* Hf3RuIn2 [P4/mmm]: PBEsol formation energy -0.35 eV/atom
* CaPb4Se5 [I4/m]: r2SCAN formation energy -1.00 eV/atom
* Ga6PAs3Sb2 [P3m1, #156]: GAM formation energy -0.20 eV/atom
* In9MoNb2 [Fmmm, #69]: WC (remark: doubtful: it includes the strain energy of another functional's geometry) formation energy 0.12 eV/atom
* VHfTaC3 [Imm2]: PET-OMAD-S (machine-learned potential) formation energy -0.70 eV/atom
* Cs2SrH4 [I4/mmm]: HSE06 formation energy -0.35 eV/atom
* SnCSi6 [Cm, #8]: optB86b-vdW (remark: doubtful: it includes the strain energy of another functional's geometry) formation energy 0.28 eV/atom
* ordered MoSi0.5Ge0.5 [Pmmm, #47]: PET-OMAD-S (machine-learned potential) formation energy 0.02 eV/atom
* Rb2PtF4Cl2 [I4/mmm]: r²SCAN-L formation energy -1.98 eV/atom
* Al2PtNi [P4/mmm, #123]: MACE-MPA-0 (machine-learned potential) formation energy -0.80 eV/atom
* Cs2Na3AgF6 [C2]: r2SCAN formation energy -2.60 eV/atom
* Bi3SbSe2Te4 [Pm, #6]: rVV10 formation energy -0.27 eV/atom
* Al3InP3As [R3m, #160]: HSE06 (remark: doubtful: it includes the strain energy of another functional's geometry) formation energy -0.59 eV/atom
* Sc2In2AlN5 [C2/m]: LDA (remark: doubtful: it includes the strain energy of another functional's geometry) formation energy -1.20 eV/atom
* Si3GeTe4I4 [P1, #1]: BEEF-vdW formation energy -0.26 eV/atom
* Ca4KSb3 [P4/mmm, #123]: r2SCAN formation energy -0.97 eV/atom